Computed values

According to hybrid DFT (HSE06), orthorhombic Nb3KO8 (Cmmm, orthorhombic) has a calculated least direct gap of 3.14 eV.

At the PET-MAD, on structures that it relaxed and DFT didn't level, the (130) orthorhombic Pt5Mg2 surface (Ibam, orthorhombic) (remark: on (130), O next to Mg and Pt, H to Pt) shows an energy of H2O's fragments side by side by a learned potential, which relaxed the structures of -1.17 eV.

At the r2SCAN+rVV10 level, BaSrCuGaO3Se (P4/nmm) shows a bulk modulus of 97 GPa.

According to DFT (r2SCAN), orthorhombic Sc2Se3 (Fddd, orthorhombic) has a bulk modulus of 52 GPa.